Calculated properties

formula & space group & case & theory & result \\
\hline
MoPt5Cu4 & P4/mmm & Pd substituting for Pt (site 2 of 3), 20% Pd & r2SCAN+SOC & near-Fermi-level density of states (DOS, window half-width ≈ 0.4 eV) 0.796 states/eV per atom \\
MoIrSi & Pnma & neutral point defect Mo_Ir, 24 atoms/cell & HSE12s & near-Fermi-level density of states (DOS, window half-width ≈ 0.4 eV) 0.458 states/eV per atom \\
Sc6IrAg5 & Immm & point defect Cd_Ag (site 1 of 3), 1 out of 10 & SG4 & near-Fermi-level density of states (DOS, window half-width ≈ 0.4 eV) 0.819 states/eV per atom \\
PuH3 & P-3m1 & - & DFT-HSE06 & near-Fermi-level density of states (DOS, window half-width ≈ 0.4 eV) 0.015 states/eV per atom; highest spin magnetic moment among all atomic sites 4.052 μB \\
Ti3SiO & Cmcm & - & DFT-r2SCAN & near-Fermi-level density of states (DOS, window half-width ≈ 0.4 eV) 0.464 states/eV per atom \\
LaZrTaN3 & P21/m & point defect P_N (4-fold site), 1 out of 12 & DFT-PBEsol & near-Fermi-level density of states (DOS, window half-width ≈ 0.4 eV) 0.330 states/eV per atom \\
Mn6Co2Al7Ge & I4mm & middle pair & DFT-r2SCAN & near-Fermi-level density of states (DOS, window half-width ≈ 0.4 eV) 0.446 states/eV per atom; spin polarization around the Fermi energy -25.31 %; net spin magnetisation per cell 31.77 μB; highest spin magnetic moment among all atomic sites 2.983 μB \\
Ag3GeS4 & I-42m & - & DFT-r2SCAN & near-Fermi-level density of states (DOS, window half-width ≈ 0.4 eV) 0.532 states/eV per atom \\
CrIr2Rh & P4/mmm & neutral point defect Ir_Cr, 32 atoms/cell & BEEF-vdW & near-Fermi-level density of states (DOS, window half-width ≈ 0.4 eV) 0.917 states/eV per atom; spin polarization around the Fermi energy 25.30 %; net spin magnetisation per cell 9.502 μB; highest spin magnetic moment among all atomic sites 1.964 μB \\
Co2HfSi2 & I4/mmm & point defect Ir_Co, 1 out of 10 & DFT-HSE06 & near-Fermi-level density of states (DOS, window half-width ≈ 0.4 eV) 0.287 states/eV per atom \\
Pb2AsI & R3m & neutral point defect Vac_I, 28 atoms/cell & DFT-r2SCAN & near-Fermi-level density of states (DOS, window half-width ≈ 0.4 eV) 0.169 states/eV per atom \\
ZrIn2Al & I4/mmm & neutral point defect Zr_In, 36 atoms/cell & HSE03 & near-Fermi-level density of states (DOS, window half-width ≈ 0.4 eV) 0.330 states/eV per atom \\